Computed values

Task: estimate the DFT-PBEsol result for orthorhombic magnesium orthogermanate (Imma, no. 74).
Answer: ΔH_f -2.40 eV/atom

Q: What does AM05 give for tetragonal V2Ga (I4/mmm, no. 139)?
A: The ΔH_f is -0.24 eV/atom.

Q: What does DFT (LDA) give for tetragonal MgAl2GeN4 (I-42m, no. 121)?
A: The ΔH_f is -1.28 eV/atom.

Task: estimate the SCAN result for SnSi2Ge (Cm) (remark: doubtful: it includes the strain energy of another functional's geometry).
Answer: ΔH_f 0.12 eV/atom